| crystal | symmetry | system | method | remark | formation energy [eV atom⁻¹] |
|---|---|---|---|---|---|
| rhombohedral Al2Ta3Zr3 | No. 155 | - | WC | doubtful: it includes the strain energy of another functional's geometry | -0.11 |
| Nb2Mo2C3 | R3m | 4 + 4 superlattice | PET-OMAD-S (machine-learned potential) | - | -0.32 |